Computed values

DFT (r2SCAN) gives a neutral Hf-on-Cu antisite in MoSi2-type Hf2Cu in I4/mmm (27-atom cell) an average outward displacement of the defect's nearest neighbors of 0.025 Å and a maximum displacement of a host atom from its unrelaxed position of 0.077 Å.
DFT (PBEsol) predicts that a neutral Sn vacancy (site 3 of 3) in Sn3Ge5 in P3m1 (32-atom cell) has an average outward displacement of the defect's nearest neighbors of -0.540 Å and a maximum displacement of a host atom from its unrelaxed position of 0.558 Å.